First-principles data

According to HISS, DB_Si (back-bonded to 1 Ge + 1 O + 1 Si) in the near-interface region of SiO2/Si0.5Ge0.5(001) with Si0.5Ge0.5 strained in plane to Si (within Si0.5Ge0.5, 0.7 Å from interface no. 2) (remark: one site in one model; the same calculation in HSE06 failed its lab check on Si and SiC) has a transition level above valence band of Si0.5Ge0.5 (+1/0) of 0.21 eV.
According to BEEF-vdW on rescaled rev-vdW-DF2 geometries, substitutional Sb on one Al site 5.4 Å below the Al-terminated Al3Ti(110) surface (remark: the same calculation in rev-vdW-DF2 missed its lab check on pure metals) has a substitution energy (Sb taken from gaseous SbH3 minus 3/2 H2, Al returned to solid Al) of -0.91 eV.
According to optB88-vdW//rev-vdW-DF2, H loss from Ta(NH3)Br3* to give Ta(NH2)Br3* and H* on the N-terminated (10-11) facet of epsilon-TaN (remark: the same calculation in rev-vdW-DF2 missed its lab check) has an activation barrier from the adsorbed reactant of 1.00 eV.
According to r2SCAN+rVV10, wurtzite GaN with Sc on 33.3% of the cation sites, with the dopants filling adjacent basal planes in turn (stress-free, Ga32Sc16N48 cell, uniform polarization reversal through the layered hexagonal structure) (remark: this method missed its lab check; real films switch at far lower fields) has an intrinsic coercive field from the path's steepest slope (forward) of 27.6 MV/cm and an intrinsic coercive field from the path's steepest slope (backward) of 25.8 MV/cm.
According to optB88-vdW//r2SCAN+rVV10, the reaction O-H* + MoCl5 → O-MoCl4* + HCl at a full inhibitor layer of (3-aminopropyl)triethoxysilane (bound by APTES + H* → SiC7H18NO2* + C2H6O; 1.4 per nm²) on amorphous SiO2 with 4.1 OH per nm² (1.45 nm² cell) (remark: not checked against measurements; one patch of a glass that a learned potential made; the separated products may be too high; the slab has a lower form) has a reaction energy (from the separated reactants to the separated products) of 0.10 eV.
At the r2SCAN+rVV10 level, monoclinic (P21/c) Hf0.5Zr0.5O2 with Lu on 6.25% of the cation sites and compensating vacancies on 1.56% of the O sites (clamped to the polar phase's (111) plane at 0% biaxial strain, in its own lowest orientation, one quasi-random Hf15Zr15Lu2O63 cell) (remark: not checked against measurements; the monoclinic phase is strongly distorted) shows a mean static permittivity (at fixed strain) of 25.8, a static permittivity normal to the film (at fixed strain, with its long axis at about 55° to the film's normal, its twofold axis at about 55° to the film's normal and the normal within its acute angle) of 23.1, a mean optical permittivity of 4.66, a lowest principal static permittivity (at fixed strain) of 16.6, a middle principal static permittivity (at fixed strain) of 24.0 and a highest principal static permittivity (at fixed strain) of 36.8.
At the r²SCAN level, random fcc Ag0.5Au0.5 alloy with an intrinsic stacking fault on (111) (segregation not included) (remark: rough) shows an expansion normal to the fault of 0.03 Å.
According to HSE06 ΔSCF on r2SCAN+rVV10 geometries, a Cl atom (bonded to Hf, and to Si of the surface; one of 2 alike) of intact adsorbed HfCl4 on adsorbate-free Si(100) with buckled Si-Si dimers in a p(2×2) arrangement (adsorbate coverage of 0.85 per nm²) (remark: its lab check passed, but had no case like this; at best metastable, as a reacted form is lower) has a core-level Cl 2p3/2 binding energy (from the vacuum level of the adsorbate-free surface, calibrated to one measured line) of 204.89 eV.
According to r²SCAN, the Si_As defect in c-BAs (in the q = -1 charge state) has a distance from Si to B (the 4 nearest B) of 2.03 Å and a stretching force constant between Si and B (the 4 nearest B) of 9.1 eV/Å².
At the r2SCAN+rVV10 level, Hf0.5Zr0.5O2 with the monoclinic P21/c structure and 6.25% cationic substitution by Ti (εxx = εyy = +1% referred to the polar phase's (001) plane, this phase's own lowest-energy orientation, one SQS realization, Hf15Zr15Ti2O64) shows a mean Bader charge of Ti of 2.35 e, a mean Bader charge of Hf of 2.72 e, a mean Bader charge of Zr of 2.68 e and a mean Bader charge of O of -1.34 e.
At the RPBE//rev-vdW-DF2 level, *CH3C(C)CH + *O → *CH3C(C)C + *OH on Ru(0001) shows an activation barrier from the separately adsorbed reactants of 1.76 eV.
At the PBEsol ΔSCF on HSE06 geometries level, an N atom (bonded to 3 Si at 1.76 to 1.80 Å; 1.8 Å into the amorphous Si3N4 from the interface) in a stack of Si3N4 on GaN(1-100) (remark: atoms' shifts narrowly missed their lab check; one small model of the interface; includes this model's interface dipole) shows a core-level N 1s binding-energy shift (relative to the mean line inside the GaN) of -0.45 eV, an initial-state part of the N 1s shift (relative to the mean line inside the GaN) of -1.09 eV and a final-state (screening) part of the N 1s shift (relative to the mean line inside the GaN) of 0.64 eV.